AlAg7Ba in No. 44, (010) surface plane
functional: r2SCAN meta-GGA
surface energy: 0.70 J/m2

CuSb2 in Fm-3m, (100) surface
functional: r2SCAN+rVV10
surface energy: 0.48 J/m2

Al2RuRe4Mo7 in No. 123, (111) surface plane
functional: r2SCAN meta-GGA
surface energy: 2.94 J/m2

Sb4Te3 in No. 166, (0001) surface plane
functional: r2SCAN+D4
surface energy: 0.14 J/m2

GaIrSi6 in No. 148, (10-10) surface plane
functional: r2SCAN meta-GGA
surface energy: 1.39 J/m2

Ca2ScTaO6 in P21/m, (10-1) surface
functional: r2SCAN meta-GGA
surface energy: 1.16 J/m2

SrSc2O4 in Cmcm, (130) surface
functional: r2SCAN meta-GGA
surface energy: 0.91 J/m2

GaVO4H2 in No. 12, (100) surface plane
functional: r2SCAN+rVV10
surface energy: 0.63 J/m2

ZnNiErSi2 in No. 129, (111) surface plane, spin-unpolarized
functional: r2SCAN meta-GGA
surface energy: 1.46 J/m2

CuHfSi in No. 139, (112) surface plane
functional: r2SCAN meta-GGA
surface energy: 1.83 J/m2

MgAgSb in I-4c2, (100) surface
functional: r2SCAN+rVV10
remark: may be polar
surface energy: 0.79 J/m2

Sn4Tl3CsS6 in No. 146, (12-32) surface plane
functional: r2SCAN+rVV10
surface energy: 0.26 J/m2

HfTa8MoGa2 in Cccm, (041) surface
functional: r2SCAN meta-GGA
surface energy: 2.42 J/m2

RbSr2BiO5 in Immm, (001) surface
functional: r2SCAN meta-GGA
surface energy: 0.88 J/m2

Ti2KCs5O7 in No. 2, (10-1) surface plane
functional: r2SCAN meta-GGA
surface energy: 0.34 J/m2

PtCo2Rb2Te6 in No. 162, (0001) surface plane, spin-unpolarized
functional: r2SCAN meta-GGA
remark: may be polar
surface energy: 0.55 J/m2

ZnBiO3 in No. 146, (0001) surface plane
functional: r2SCAN meta-GGA
surface energy: 0.55 J/m2

beta-LiAsSe2, (310) surface plane
functional: r2SCAN+rVV10
surface energy: 0.34 J/m2

Ga2ZnGeN4 in No. 7, (010) surface plane
functional: r2SCAN meta-GGA
surface energy: 1.56 J/m2

Ir2Ba3O9 in No. 167, (01-12) surface plane
functional: r2SCAN meta-GGA
surface energy: 0.51 J/m2

Mo2F in No. 164, (10-12) surface plane
functional: r2SCAN meta-GGA
remark: perhaps lowered by a distortion
surface energy: 0.49 J/m2

RhNi2Mn3 in No. 164, (10-10) surface plane
functional: r2SCAN meta-GGA
surface energy: 2.34 J/m2

GaGe8As in No. 44, (011) surface plane
functional: r2SCAN meta-GGA
remark: may be polar
surface energy: 1.10 J/m2

Pd3BaSb4 in No. 63, (010) surface plane
functional: r2SCAN meta-GGA
surface energy: 0.51 J/m2